HgPbCaO<sub>4</sub> [P2/m] by r2SCAN with spin–orbit coupling → valence-band spin-splitting energy 0.00 meV, valence-band spin-splitting constant 0.00 eV Å, conduction-band spin splitting 0.00 meV, coefficient α of the linear-in-k spin splitting in the conduction band 0.00 eV Å